First-principles data

According to r²SCAN+U, Mg3Fe3O8 (C2/m) has an atomic volume of 10.4 A^3/atom.